First-principles data

- isolated Zn adatom at the B-type step (triangular microfacet) on Rh(111): RPBE energy at the lower step edge relative to the terrace -0.533 eV
- a single Nb adatom at a B step (with a triangular microfacet) of Ru(0001): PBEsol energy at the lower step edge relative to the terrace -0.760 eV